DFT results

When the scandium aluminum nitride Sc4AlN5 (I4/mmm, #139) is calculated with DFT-PBE, the lattice constant a is 3.154 Å, the unit cell dimension c is 22.08 Å, the crystal density is 4.186 g/cm^3, the nearest-neighbor distance averaged over all atoms is 2.149 Å, the shortest N nearest-neighbour distance is 2.075 Å and the longest N bond length in the first coordination shell is 2.309 Å. When the indium gallium arsenide InGaAs2 (R-3m, #166) ((0001) in-plane biaxial strain of +0.8%) is calculated with DFT-PBE, the lattice constant a is 3.976 Å, the unit cell dimension c is 19.08 Å, the crystal density is 6.375 g/cm^3, the nearest-neighbor distance averaged over all atoms is 2.754 Å, the shortest As nearest-neighbour distance is 2.713 Å and the longest As bond length in the first coordination shell is 2.877 Å. When the magnesium zinc oxide MgZnO2 (R3m, #160) ((0001) in-plane biaxial strain of +0.5%) is calculated with DFT-PBE, the lattice constant a is 3.287 Å, the unit cell dimension c is 15.85 Å, the crystal density is 4.087 g/cm^3, the nearest-neighbor distance averaged over all atoms is 1.995 Å, the shortest O nearest-neighbour distance is 1.991 Å and the longest O bond length in the first coordination shell is 2.017 Å. We ran PBE+D3(BJ) on In2SSe2 (P3m1, #156) (under 6 GPa pressure) and found that its lattice constant a is 3.817 Å, its unit cell dimension c is 8.648 Å, its crystal density is 6.384 g/cm^3, its nearest-neighbor distance averaged over all atoms is 2.618 Å, its shortest In nearest-neighbour distance is 2.513 Å and its longest In bond length in the first coordination shell is 2.853 Å. When rubidium trifluoromethanolate (P21/c, #14) is calculated with DFT-PBEsol, the lattice constant a is 5.710 Å, the b-axis length is 7.413 Å, the unit cell dimension c is 8.963 Å, the crystal density is 2.986 g/cm^3, the nearest-neighbor distance averaged over all atoms is 1.599 Å and the β (conventional cell) is 91.33 °. We ran PBE+D3(BJ) on the tungsten molybdenum rhenium sulfide WMo2ReS8 (P3m1, #156) ((0001) in-plane biaxial strain of -1%) and found that its lattice constant a is 3.117 Å, its unit cell dimension c is 24.15 Å, its crystal density is 6.689 g/cm^3, its nearest-neighbor distance averaged over all atoms is 2.397 Å, its shortest W nearest-neighbour distance is 2.401 Å and its longest W bond length in the first coordination shell is 2.402 Å. When cinnabar CdTe (P3121) is calculated with DFT-PBEsol, the lattice constant a is 4.527 Å, the unit cell dimension c is 10.27 Å, the crystal density is 6.563 g/cm^3 and the nearest-neighbor distance averaged over all atoms is 2.836 Å. Experimentally, CdTe (ZnS type (cubic), F-43m) has a density of 5.858 g/cm³ (powder, 301 K, X-ray diffraction). We ran DFT-PBEsol on SnSiGe2 (P3m1, #156) and found that its lattice constant a is 4.116 Å, its unit cell dimension c is 6.794 Å, its crystal density is 4.864 g/cm^3 and its nearest-neighbor distance averaged over all atoms is 2.475 Å.